Calculations on RbAgCl3 (I4/mmm) with DFT-HSE06 yield a computed energy band gap of 0.00 eV.